Q: What does PBE give for a sheet of Nb4FeSe8 (C2/m) (1 layer)?
A: The theoretical band gap is 0.00 eV.
As measured, bulk Nb4FeSe8 (P63/mmc) has a band gap of 0 eV (metallic, no gap).

Task: estimate the PBE result for a fct CoPt(110) slab (3.8 Å thick layer).
Answer: theoretical band gap 0.00 eV
In the lab, bulk CoPt (phase not stated) shows a band gap of 0 eV (metallic, no gap).

Task: estimate the r2SCAN+rVV10 result for a Ta_Zr center (site 2 of 2) in ordered Hf₀.₅Zr₀.₅H₂ (#74) (substitution level 1/4).
Answer: DOS within ~0.4 eV of EF 0.245 states/eV per atom

Task: estimate the LDA result for the (11-20) surface of PdSe (P63/mmc) (3.8 Å film).
Answer: DOS within ~0.4 eV of EF 0.951 states/eV per atom

Q: What does PBE give for a neutral Ta vacancy in TaTiSi2 (Cmmm) (32-atom cell)?
A: The average outward displacement of the defect's nearest neighbors is -0.121 Å and the displacement d_max of the most displaced host atom is 0.280 Å.

Task: estimate the PBEsol result for MnCoS₂ (#164).
Answer: wavenumber of the lowest-lying optical phonon at the Brillouin zone centre (negative if imaginary) 127.4 cm-1

Task: estimate the PBE+D4 result for an ordered Ga₀.₅Al₀.₅N(11-20) slab (#160) (6.3 Å thick layer).
Answer: conduction band minimum below the vacuum level 3.67 eV

Task: estimate the HSE06 result for the (10-10) surface of HfZr2S6 (P-3m1) (8.1 Å film).
Answer: theoretical band gap 2.03 eV